With r²SCAN, we obtain for Sc3Ti in P63/mmc a plasma energy of 2.54 eV, an rms electron group velocity at EF of 2.16 ×10⁵ m/s, a ρ0 × λ of 17.1 ×10⁻¹⁶ Ω m², a lowest plasma frequency ωp of 1.97 eV, a largest principal value of ωp of 3.40 eV and a ρλ product along the best axis of 9.83 ×10⁻¹⁶ Ω m².